RbBaCaH₃S [P4/nmm] | r2SCAN meta-GGA | shear modulus G: 19 GPa | Young's modulus E: 47 GPa
MgSnO₃ [P3̄1c] | r2SCAN meta-GGA | shear modulus G: 28 GPa | Young's modulus E: 79 GPa
Ti₈Ga₅N₄ [P6̄m2] | r2SCAN meta-GGA | shear modulus G: 106 GPa | Young's modulus E: 262 GPa
Nb₅Bi₂ [I4/mmm] | r2SCAN meta-GGA | shear modulus G: 22 GPa | Young's modulus E: 60 GPa
Ga3AlAs4 [I-42m] | r2SCAN meta-GGA | shear modulus G: 47 GPa | Young's modulus E: 116 GPa
Cd2SnO4 [Pbam] | r2SCAN meta-GGA | shear modulus G: 53 GPa | Young's modulus E: 142 GPa
PbSbTeSeI [R3̄m] | r2SCAN+rVV10 | shear modulus G: 15 GPa | Young's modulus E: 38 GPa
CsThRu₄As₄ [P4/mmm] | r2SCAN meta-GGA | shear modulus G: 41 GPa | Young's modulus E: 104 GPa
hexagonal Laves phase MoBe₂ | r2SCAN meta-GGA | shear modulus G: 163 GPa | Young's modulus E: 386 GPa
Rh₃Se₈ [R3̄] | r2SCAN meta-GGA | shear modulus G: 54 GPa | Young's modulus E: 135 GPa
CuSi₂O₅ [P2/m] | r2SCAN+U+rVV10 | shear modulus G: 38 GPa | Young's modulus E: 94 GPa
Cu₃PTe₄ [I4̄2m] | r2SCAN+rVV10 | shear modulus G: 26 GPa | Young's modulus E: 68 GPa